Within r²SCAN on r²SCAN+rVV10 geometries, a surface O atom (bonded to H and 2 Hf, and to Hf of the adsorbate; 0.1 Å above the adsorbate-free surface's top heavy atom) beside intact adsorbed HfCl4 on hydroxylated m-HfO$_{2}$(001) slab with 7.6 bridge-bonded OH per nm² of surface (θ = 0.95 nm⁻²) (remark: partly dissociated, with a bond stretched by over 18%) is found to have a Bader atomic charge q(O) in the electronic ground state of -1.35 e and a Q$_{Bader}$ of O (final state, incl. core-hole charge) of -0.86 e.